SiH3OC(CH3)(CHC(CH3)(O)) adsorbed on the Ru(10-11) surface | detailed balance with unit sticking on rev-vdW-DF2 (remark: this method missed its lab check on binding energies; a lower, chelated state may have been missed; some starts fell apart, so it may be short-lived) | log10(kd/s⁻¹) for desorption at 200 °C 5.8 | log10(kd/s⁻¹) for desorption at 300 °C 7.8 | log10(kd/s⁻¹) for desorption at 400 °C 9.2
CHf (space group #225), copper on the hafnium site, chemical potentials bounded by the elemental phases or spontaneous vacancy formation, competing compounds not considered | RPBE on r2SCAN geometries (remark: not checked against measurements) | solution energy of Cu under Hf-rich conditions, relative to bulk Cu 5.98 eV | solution energy of Cu under C-rich conditions, relative to bulk Cu 4.86 eV
otherwise clean Ge(001)-2×1 at ε∥ = −3.0%, reaction H* + H* → H2(g) (recombinative desorption) at neighbouring atoms of two dimers in one row (Ge-H and Ge-H), cell cross-section 2.41 nm² parallel to the surface | rev-vdW-DF2//r2SCAN+rVV10 (remark: not checked against measurements; a state with two lone dangling bonds may have a lower, spin-polarized form) | ΔE_rxn (separated products) 0.27 eV | reaction energy ΔE before by-product desorption, products adsorbed 0.43 eV
H-transfer step from adsorbed NHNH to the Mo(111) surface, NHNH* → NHN* + H* | harmonic transition-state theory on r2SCAN+rVV10//rev-vdW-DF2 (remark: the same calculation in rev-vdW-DF2 missed its lab check on barriers) | log10 of the forward rate coefficient in s⁻¹ at 200 °C 7.3 | log10 of the forward rate coefficient in s⁻¹ at 300 °C 8.3 | log10 of the forward rate coefficient in s⁻¹ at 400 °C 9.1 | log10 of the reverse rate constant in s⁻¹ at 300 °C, per site at unit coverages 2.2 | log10 of the reactive sticking coefficient at 300 °C 0.0
beta-N4Si3 (space group #176), carbon-hafnium pair (C_Si–Hf_Si), net charge -1, C1 with pseudo-Cs symmetry | HSE06 at r2SCAN's lattice | smallest bond length r(C–N) at the defect centre 1.379 Å
O vacancy near the interface of monoclinic-phase HfO2(001) on an amorphous SiO2 layer, 2-coordinated site (all Si) in amorphous SiO2, 3.5 Å away from interface 2 | TASK (remark: one site in one model; a metastable level in HSE06; includes a wider rearrangement of the stack; the same calculation in HSE06 missed its lab check) | ε(+2/+1) − E_VBM (monoclinic HfO2) 2.20 eV
wurtzite AlN, nickel on the aluminum site, charge state 0, 3 unpaired spins, defect concentration 1e20 cm⁻³, isotropic average | HSE06 (partly with r2SCAN force constants) + T-matrix and Boltzmann transport (remark: the same calculation in r2SCAN missed its lab check; leaves out scattering by the defect's spin or reorientation) | κph at T = 200 K 301 W/(m K) | κph at T = 400 K 140 W/(m K) | κph at T = 600 K 94.4 W/(m K)
CH2 adsorbed on the Al-terminated (100) face of RuAl after preadsorption of 5.6 CH3 species per nm², 1.07 nm² of surface per periodic cell | RPBE//rev-vdW-DF2 (remark: the same calculation in rev-vdW-DF2 missed its lab check on clean surfaces) | energy of formation from CH4(g) and H2(g) 1.93 eV | ΔE_ads relative to the clean surface (positive = weaker adsorption) 0.60 eV
aqueous-phase hydrolysis of the Si-O linkage by water in the Si(OH)3-OSiF3 cluster representing SiO2, neat H₂O, associative path, 3 added explicit H₂O | PBE0-D3(BJ)/SMD//B3LYP-D4 (remark: this method missed its lab check; in ωB97M-V/SMD it lies below a neighboring minimum, so is no barrier from that side) | G(TS2) − G(separated reactants) for H transfer at 25 °C 42.3 kJ/mol
Pca2_1 ZrO2 (001) slab in vacuum (6 cation layers), polar direction [001], H2O taken up on top and bottom (3 each per 27 Å² cell), faces identified by the polarization of the freshly cut slab | r2SCAN+rVV10 (remark: this method missed its lab check; the film left that phase as it relaxed, and what it became depends on the search; rough, as the bare film leaves this phase) | mean H2O uptake energy per molecule, relative to the adsorbate-free film (negative if downhill) -1.339 eV
gas-phase protolysis Ru(EtCp)(dmpd) + N2H4 → Ru(NH2NH)(EtCp) + Hdmpd, Hdmpd: 2,4-dimethyl-1,3-pentadiene, dmpd: 2,4-dimethylpentadienyl | transition-state theory with Eckart tunneling on r2SCAN-D4//ωB97X-D3(BJ) (remark: the same calculation in ωB97M-V missed its lab check on rates) | log10 k at 100 °C (high-pressure limit, k in cm³ molecule⁻¹ s⁻¹) -26.5 | log10 k at 200 °C (high-pressure limit, k in cm³ molecule⁻¹ s⁻¹) -22.3 | log10 k at 300 °C (high-pressure limit, k in cm³ molecule⁻¹ s⁻¹) -20.0 | log10 k at 400 °C (high-pressure limit, k in cm³ molecule⁻¹ s⁻¹) -19.0
ZrB2 (space group P6/mmm), dissolved Mo, rich limits set by the pure elements or spontaneous vacancies, ignoring other compounds | RPBE on r2SCAN geometries (remark: the same calculation in r2SCAN missed its lab check; may not be converged with the cell's size; this route is in doubt) | equilibrium activation energy for diffusion by the Zr vacancy mechanism, relative to its most stable site (Zr-rich limit) 10.65 eV | equilibrium Ea for Zr-vacancy-assisted diffusion from the ground-state site, B-rich 7.66 eV